Compound & Symmetry & Case & Method & Result \\
\hline
Na$_{2}$Hf$_{3}$ZrN$_{6}$ & No. 8 & - & PBEsol & ΔH$_{f}$ -1.52 eV per atom \\
CoAuCu & No. 156 & +3% biaxial strain in the (11-20) plane, other dimensions held & HISS & magnetic moment 0.68 Bohr magnetons per atom \\